First-principles data

crystal  symmetry  system  theory  remark  result
reaction Ru(cod)(CO)3* → Ru(cod)(CO)2* + CO* on Ru(0001) precovered with 7.5 O per nm²  -  1.59 nm² cell, cod: 1,5-cyclooctadiene  RPBE//rev-vdW-DF2  the barrier may be far too high, as the path may not begin at the reactant's lowest pose; the clean surface's value is doubtful  energy of the transition state less that on the clean surface, both relative to the gas 1.69 eV
zinc-blende GaP  F-43m  O on P's site next to Si on Ga's site, charge +1, spin 1/2, about Cs symmetry, nucleus: Ga with 4 P at 2.36 to 2.37 Å, 3.78 Å from the atom with the most spin, mean of 2 alike  PBEsol on HSE06 geometries  this charge is never the stable one  net spin on the atom (in its Voronoi cell) 0.016 electrons
Mo2C  Pbcn  S migration by the interstitial mechanism, at rest S takes a site of C and pushes that atom out, in the slowest direction, along [010]  PBEsol + harmonic transition-state theory on rescaled r2SCAN geometries and vibrations  not checked against measurements; the lowest interstitial has a host atom off its site, which may take a high barrier to reach; in the undisturbed crystal it would dissolve less, bind to vacancies more strongly and perhaps move faster; one saddle of the network is mostly a move of host atoms, with an assumed prefactor; most of the impurity would be trapped at vacancies, so a measured diffusivity would be lower; reaching this path from the most stable site may cost more  log10 of the diffusivity in m²/s (100 °C) -43.2; log10 of the diffusivity in m²/s (400 °C) -27.1; log10 of the diffusivity in m²/s (800 °C) -19.6; activation energy of diffusion (Arrhenius slope at 400 °C) 2.68 eV; log10 of the diffusion prefactor D0 in m²/s (400 °C) -7.0
clean (110) surface of InAs  -  etch step *InCl + Cl2(g) → *InCl-Cl + Cl (on 1 As), where Cl is shared with In (Cl2 splitting its Cl-Cl bond; once the site has reacted with 1 Cl2), A = 1.57 nm² per surface cell  HSE06-D3(BJ)//r2SCAN+rVV10  not checked against measurements  adsorption energy before reaction (negative if bound) -0.42 eV; reaction energy (from the separated reactants to the product) -2.30 eV
a single Ta adatom on Zn(0001)  -  -  r2SCAN+rVV10  -  distance to the nearest Zn atom (at the easiest hop's saddle) 2.58 Å; height above the clean surface's outermost atom (at the easiest hop's saddle) 1.92 Å; Bader charge (at the easiest hop's saddle) 0.36 e; magnitude of its Hirshfeld spin moment (at the easiest hop's saddle) 1.96 μB
gaseous GeMe(OMe)3  -  name: trimethoxy(methyl)germane  G0W0@ωB97X-D3(BJ)//ωB97X-D3(BJ)  -  binding energy of occupied level 13 (counted from the highest, with levels of like energy grouped) 18.0 eV
aluminum nitride  -  complex of Be incorporated on the Al sublattice and an interstitial H atom (Be_Al–H_i), charge -1, spin 1/2, about Cs symmetry, nucleus: Al with 4 N at 1.87 to 1.91 Å, 3.86 Å from the atom with the most spin, mean of 2 alike  r2SCAN on HSE06 geometries  this charge is never the stable one  quadrupole coupling eQVzz/h of ²⁷Al -3.20 MHz; net spin on the atom (in its Voronoi cell) 0.018 electrons
alpha-Al2O3  R-3c  C on Al's site next to La on Al's site, charge +2, spin 1/2, about C1 symmetry, nucleus: C with 3 O at 1.28 to 1.30 Å, part of the defect, 2.64 Å from the atom with the most spin  HSE  -  isotropic ¹³C hyperfine coupling a 0.07 MHz; axial ¹³C hyperfine coupling b (A∥ = a + 2b) 0.66 MHz; net spin on the atom (in its Voronoi cell) -0.001 electrons
a shorted capacitor of wurtzite Al0.67Sc0.33N (0001) between Ti-ended TiN(111) electrodes  -  8 cation planes thick, ordered alloy with zigzag chains of the rarer cation, rock-salt TiN strained to fit the film, abrupt single-domain model, with Ru in place of the metal of the electrode's first plane at its top interface, polarized toward the top interface, at the interface that the polarization points toward  r2SCAN+rVV10  not checked against measurements; the electrode is strained by up to 5.6%  areal density of contacts from the film's Sc to the electrode's Ru 14.5 per nm²; shortest length of contacts from the film's Sc to the electrode's Ru 2.78 Å; mean length of contacts from the film's Sc to the electrode's Ru 3.25 Å
single boron adatom on the clean (100) surface of germanium with a p(2×2) buckled-dimer reconstruction  -  -  r2SCAN+rVV10  not checked against measurements; a lower site may have been missed; one such structure, met by chance  adsorption energy from the free atom, once it has entered or rearranged the surface -4.504 eV
(2×1) Si0.5Ge0.5(100) with one chlorine atom chemisorbed on each atom of the surface dimers  -  etch step (*Ge)2GeCl2 + HCl(g) → (*Ge)GeCl3 + *GeH (HCl breaking the Ge-Ge back bond; once the site has reacted with 1 HCl), attack on the 2.46 Å bond of Ge, initial distances to Cl, Cl, Ge and Ge of 2.17, 2.18, 2.45 and 2.46 Å respectively, 1.22 nm² slab cell  r2SCAN+rVV10  includes the strain of a crowded layer; one random arrangement of the alloy  Ge-Cl distance at the transition state (a bond that the reaction forms) 2.50 Å; Ge-H distance at the transition state (a bond that the reaction forms) 2.08 Å; Cl-H distance at the transition state (a bond that the reaction breaks) 1.38 Å; Ge-Ge distance at the transition state (a bond that the reaction breaks) 3.32 Å; lower bound on the transition state's imaginary frequency 229 cm-1
amorphous 1:2:1 indium-gallium-zinc oxide  -  O atom (bonded to 1 In and 2 Ga; to 3 Ga without the defect; 3.32 Å from the defect) at an O vacancy (charge 0; the missing O was bonded to 1 In and 2 Ga; nearest metals Ga at 1.4 Å, Ga at 1.5 Å, In at 3.3 Å, In at 3.4 Å and Ga at 3.5 Å)  LAK on r2SCAN geometries  such values missed their lab check; a learned potential made the glass; includes a lasting rearrangement of the glass  quadrupole coupling C_Q of ¹⁷O 3.24 MHz